Calculated properties

molecule of N2 occupying an interstice in an amorphous oxide of Ga and Zn in the atomic ratio 1:2 | DD-PBE0 (remark: a learned potential made the glass; not checked against measurements; a lower hop is often missed; one hop doesn't show how mobile it is) | site-to-site standard deviation of the lowest activation energy for a single N2 hop (sites beside voids, charge 0): 0.46 eV